Simulation summary

When the transition state of the gas-phase oxidative addition Ir(MeCp) + H2O → IrH(MeCp)(OH) (singlet path) is calculated with ωB97X-D3(BJ), the length of the breaking O–H bond is 1.19 angstrom, the Mayer bond order of the breaking O–H bond is 0.48, the r(Ir–O) for the bond being formed is 2.08 angstrom, the Ir–O Mayer bond order (forming bond) is 0.48, the r(Ir–H) for the bond being formed is 1.74 angstrom and the Ir–H Mayer bond order (forming bond) is 0.55.

When the gas-phase oxidative addition RhCp(CO) + H2O → RhHCp(OH)(CO) is calculated with ωB97X-D3(BJ), the O–H distance in the product (broken bond) is 2.44 angstrom, the MBO of the broken O–H bond in the product is 0.00, the distance between the newly bonded Rh and O atoms in the product is 2.00 angstrom, the MBO of the newly formed Rh–O bond in the product is 0.83, the distance between the newly bonded Rh and H atoms in the product is 1.54 angstrom and the MBO of the newly formed Rh–H bond in the product is 0.87.

We ran ωB97X-D3(BJ) on the reactant complex (RC) of the oxidative addition MoCl4(g) + H2O(g) → MoH(OH)Cl4(g) (triplet electronic state) and found that its O–H separation for the bond that undergoes scission in the reaction is 0.97 angstrom, its MBO of the O–H bond that breaks in the reaction is 0.95, its r_Mo–O (bond formed during the reaction) is 2.29 angstrom, its bond order (Mayer) of the Mo–O bond formed on going from reactants to products is 0.32, its r_Mo–H (bond formed during the reaction) is 2.78 angstrom and its bond order (Mayer) of the Mo–H bond formed on going from reactants to products is 0.00.

When the transition state of the gas-phase oxidative addition Ir(EtCp) + H2O → IrH(EtCp)(OH) (reaction in the triplet state) is calculated with ωB97X-D3(BJ), the length of the breaking O–H bond is 1.33 angstrom, the Mayer bond order of the breaking O–H bond is 0.38, the r(Ir–O) for the bond being formed is 2.08 angstrom, the Ir–O Mayer bond order (forming bond) is 0.58, the r(Ir–H) for the bond being formed is 1.68 angstrom and the Ir–H Mayer bond order (forming bond) is 0.60.

When gaseous SiH3OH is calculated with PBE0-D3(BJ), the d(O-H) is 0.96 angstrom, the d(Si-O) is 1.65 angstrom, the nearest-neighbour Si–H distance is 1.480 angstrom and the upper end of the Si-H bond length range is 1.49 angstrom.

When the reactant complex of the gas-phase oxidative addition Ir(EtCp) + H2O → IrH(EtCp)(OH) (triplet electronic state) is calculated with ωB97X-D3(BJ), the O–H separation for the bond that undergoes scission in the reaction is 0.97 angstrom, the MBO of the O–H bond that breaks in the reaction is 0.96, the r_Ir–O (bond formed during the reaction) is 2.19 angstrom, the bond order (Mayer) of the Ir–O bond formed on going from reactants to products is 0.31, the r_Ir–H (bond formed during the reaction) is 2.64 angstrom and the bond order (Mayer) of the Ir–H bond formed on going from reactants to products is 0.00.

We ran PBE0-D3(BJ) on gaseous CF2CCHC(CF2)OH and found that its d(O-H) is 0.96 angstrom, its d(C-O) is 1.35 angstrom, its shortest C-C bond length is 1.290 angstrom, its longest carbon-carbon bond length is 1.44 angstrom, its d(C-H) is 1.09 angstrom and its nearest-neighbour C–F distance is 1.300 angstrom.

When the reactant complex of the gas-phase oxidative addition Rh(acac) + CH3OH → RhH(CH3O)(acac) (triplet; acac: acetylacetonate) is calculated with ωB97X-D3(BJ), the O–H separation for the bond that undergoes scission in the reaction is 0.97 angstrom, the MBO of the O–H bond that breaks in the reaction is 0.94, the r_Rh–O (bond formed during the reaction) is 2.28 angstrom, the bond order (Mayer) of the Rh–O bond formed on going from reactants to products is 0.26, the r_Rh–H (bond formed during the reaction) is 2.51 angstrom and the bond order (Mayer) of the Rh–H bond formed on going from reactants to products is 0.00.

We ran ωB97X-D3(BJ) on the gas-phase Mo(CO)5 + H2O → MoH(OH)(CO)5 oxidative addition transition state (singlet reaction channel) and found that its length of the breaking O–H bond is 1.62 angstrom, its Mayer bond order of the breaking O–H bond is 0.21, its r(Mo–O) for the bond being formed is 2.17 angstrom, its Mo–O Mayer bond order (forming bond) is 0.65, its r(Mo–H) for the bond being formed is 1.70 angstrom and its Mo–H Mayer bond order (forming bond) is 0.53.

We ran ωB97X-D3(BJ) on the vapor-phase oxidative addition (OA) step Rh(CH2CHCH2)(CO) + H2O → RhH(CH2CHCH2)(OH)(CO) and found that its O–H distance in the product (broken bond) is 2.71 angstrom, its MBO of the broken O–H bond in the product is 0.02, its distance between the newly bonded Rh and O atoms in the product is 1.98 angstrom, its MBO of the newly formed Rh–O bond in the product is 0.84, its distance between the newly bonded Rh and H atoms in the product is 1.50 angstrom and its MBO of the newly formed Rh–H bond in the product is 0.94.

We ran ωB97X-D3(BJ) on the transition state of the gas-phase oxidative addition Rh(acac)(CO) + H2O → RhH(acac)(OH)(CO) (singlet path; acac: acetylacetonate) and found that its length of the breaking O–H bond is 1.54 angstrom, its Mayer bond order of the breaking O–H bond is 0.28, its r(Rh–O) for the bond being formed is 2.01 angstrom, its Rh–O Mayer bond order (forming bond) is 0.72, its r(Rh–H) for the bond being formed is 1.53 angstrom and its Rh–H Mayer bond order (forming bond) is 0.75.

We ran ωB97X-D3(BJ) on the gas-phase Mo(CO)5 + CH3OH → MoH(CH3O)(CO)5 oxidative addition transition state (singlet reaction channel) and found that its length of the breaking O–H bond is 1.61 angstrom, its Mayer bond order of the breaking O–H bond is 0.19, its r(Mo–O) for the bond being formed is 2.16 angstrom, its Mo–O Mayer bond order (forming bond) is 0.56, its r(Mo–H) for the bond being formed is 1.70 angstrom and its Mo–H Mayer bond order (forming bond) is 0.53.